First-principles data

Q: What does optB88-vdW//rev-vdW-DF2 give for the reaction Ru(MeCp)2* → Ru(cyclo[C(CH2)CHCHCHCH])(MeCp)* + H* on Ru(0001) (remark: the same calculation in rev-vdW-DF2 missed its lab check)?
A: The intrinsic activation energy of the surface step, from the adsorbed reactant is 0.55 eV and the E_a,app (from the gas-phase reactant) is -0.72 eV.

Q: What does optB88-vdW//rev-vdW-DF2 give for HCOOH* → CHOH* + O* on Mo(110) precovered with 5.3 Cl/nm² (lateral cell area: 1.12 nm²) (remark: the same calculation in rev-vdW-DF2 missed its lab check on clean surfaces' barriers; the layer rearranges into a higher form than its reference, and a lower one may exist; the barrier may be too high, as the path starts above the reactants' lowest state)?
A: The intrinsic activation energy of the surface step, from the adsorbed reactant is 0.32 eV.